Formula, Space group, System, Functional, Remark, Result
ordered Cu3Al0.5Ga0.5, Pmm2, -, PBEsol+D3, doubtful: it includes the strain energy of another functional's geometry, heat of formation -0.18 eV/atom
RuWN2, P3m1, -, GGA-PBE, doubtful: it includes the strain energy of another functional's geometry, heat of formation 0.20 eV/atom
ZnPb2S2Te, I4mm, at 4.5 GPa, DFT-LDA, -, mean density of states in a window of roughly ±0.2 eV centred on EF 0.209 states/eV per atom
SnHfGe2O8, I-4, -, GGA-PBE, -, ρ 7.361 g/cc; mean nearest-neighbour distance 1.862 angstrom; lattice constant a 4.889 angstrom; unit-cell edge length c 10.77 angstrom; mean Sn-site bond distance (CN = 8) 2.223 angstrom
BaSrHfTiO6, Pmm2, -1.5% biaxial strain in the (001) plane, DFT-LDA, -, maximum first-shell Hf–neighbour separation r_max 2.084 angstrom; lattice strain perpendicular to the (001) planes 1.203 %
Hf2WSiO8, R3m, -, r²SCAN, -, heat of formation -2.79 eV/atom
layered LiCoO2, R-3m, +3% uniaxial strain along [0001], GW (G0W0 from PBEsol), -, calculated direct band gap 1.892 eV
H2HgSnO4, Pmc21, +2% biaxial strain in the (001) plane, GGA-PBEsol, -, elastic strain energy 4.034 meV atom⁻¹; average in-plane stress (tensile positive) 3.133 GPa
Pt2Na, Fd-3m, on the lattice of CaPt2, CHGNet 0.3.0 (machine-learned potential), without LO-TO splitting, ω_max(Γ) 161 cm-1
In3PAsSb, P3m1, -, PBE+D3, -, V/N 30.0 A^3/atom
ordered Cd0.2Hg0.8S, Imm2, -, SevenNet-l3i5 (machine-learned potential), without LO-TO splitting, ω_max(Γ) 266 cm-1
Hg2AsI, R3m, +1.6% biaxial strain in the (0001) plane, GGA-PBE, -, V/N 37.8 A^3/atom
Sr3HfTiO7, I4mm, -, LAK, -, calculated direct band gap 2.727 eV
ordered Ba0.5Ca0.5TiO3, Imm2, -, GGA-PBE, -, calculated band gap Eg 2.46 eV
ordered Sn0.5Si2.5N4, R-3m, -, GFN1-xTB (tight binding), -, bulk modulus 230 GPa
Zn2Cd4S3Se3, P-3m1, -, r²SCAN, -, heat of formation -0.62 eV/atom